Computed values

ordered GaSe₀.₇₅S₀.₂₅, neutral Se-on-Ga antisite defect (site 4 of 4) in a sheet, 32-atom cell by PBE+D3 => calculated largest energy gap near the Fermi level 0.828 eV, calculated electronic gap between occupied and empty levels 0.252 eV
alpha-cristobalite silicon(IV) oxide (P4₁2₁2, tetragonal) by HSE06@PBE => calculated largest energy gap near the Fermi level 7.324 eV, calculated electronic gap between occupied and empty levels 7.324 eV [observed: SiO2 (phase not stated): band gap 8.95 eV]
MgZnO2 (Cm), Mn substituting for Mg (site 1 of 2), 1 in 9 by HSE => calculated largest energy gap near the Fermi level 2.546 eV, calculated electronic gap between occupied and empty levels 2.546 eV, total spin magnetic moment of the cell 5 Bohr magnetons, maximum site-projected spin moment 4.499 Bohr magnetons [observed: Mg0.5Zn0.5O (alloy): band gap 4.5 eV (film, metastable solid solution)]
Y₃Sc₂GaN₆ (P3m1, trigonal), neutral Ga-on-Sc antisite defect (site 1 of 2), 36-atom cell by DFT-LDA => calculated largest energy gap near the Fermi level 0.352 eV, calculated electronic gap between occupied and empty levels 0.352 eV